Simulation summary

## delta-SnAu (space group P63/mmc, No. 194)
DFT-r2SCAN results
resistivity from phonons at 300 K (in the basal plane): 10.75 μΩ cm
resistivity from phonons at 300 K (along c): 14.82 μΩ cm
electron-phonon coupling constant λ: 0.540
electrons' mean free path at 300 K: 9.789 nm
lab value: resistivity = 10 μΩ cm (nickel arsenide structure, 298 K, approximate), resistivity = 8 μΩ cm (298 K)

## Sn6Si3Ge (space group R3m), -0.5% uniaxial strain along [11-20]
DFT-r2SCAN results
mean transverse strain: 0.147 %

## Sc6As2PSe3 (space group C2/m), +2.4% uniaxial strain along [100]
DFT-r2SCAN results
remark: without LO-TO splitting
highest zone-center phonon frequency: 301 cm⁻¹

## monoclinic InK4I3Br2 (space group C2/m, No. 12)
DFT-r2SCAN results
lattice constant a: 15.39 Å
lattice constant b: 6.904 Å
lattice constant c: 10.90 Å
density: 3.282 g/cm³
mean distance to the nearest neighbour: 3.359 Å
β of the conventional cell: 134.8 °

## rhombohedral Rh5Mg (space group R32, No. 155), +2.4% biaxial strain in the (0001) plane
HSE12s results
volume: 14.1 Å³ per atom

## La2GaAl (space group R3m)
r²SCAN+D3(BJ) results
remark: without LO-TO splitting
highest zone-center phonon frequency: 287 cm⁻¹

## Be2HgZnSe4 (space group Cm)
MACE-MPA-0 (machine-learned potential) results
volume: 22.0 Å³ per atom

## orthorhombic AuLaOS (space group Cmme, No. 67)
DFT-PBEsol results
remark: doubtful
static dielectric constant: 20.8

## orthorhombic Bi2Zr2ZnMg (space group Imma, No. 74)
r²SCAN+SOC results
computed band gap: 0.00 eV

## orthorhombic Pb2CaF6 (space group Immm, No. 71)
HSE06+BSE results
binding energy of the lowest direct exciton: 0.928 eV
energy of the lowest bright exciton: 5.164 eV
refractive index at 589 nm with excitons: 1.891

## tetragonal Al3AuNi4 (space group P4/mmm, No. 123)
HISS results
computed band gap: 0.00 eV

## tetragonal SnAuCu (space group I4/mmm, No. 139), +4.5% uniaxial strain along [110]
r²SCAN+SOC results
computed band gap: 0.00 eV